Computed values

When rubidium tin bismuth antimonide (Rb₂Sn₂BiSb) (No. 156) is calculated with hybrid DFT (HSE06), the calculated direct band gap is 0.43 eV, the calculated electronic band gap E_g with SOC included is 0.09 eV and the calculated spin-orbit-corrected direct band-gap energy is 0.12 eV.